DFT results

## cubic SrSnO3 [Pm-3m], at 5 GPa
PBE results
theoretical band gap: 1.43 eV
experimental value: SrSnO3 (orthorhombic, Pnma) at ambient pressure: optical gap 3.88 eV (powder, UV-Vis reflectance)

## orthorhombic MgSnSiO5 [Amm2]
r2SCAN results
electron band mass: 0.38 mₑ

## Ba2ZrSnO6 [Fm-3m]
r2SCAN results
formation energy from the elements: -3.09 eV/atom

## rhombohedral CdZnS2 [R3m]
HSE06@PBE results
theoretical band gap: 2.38 eV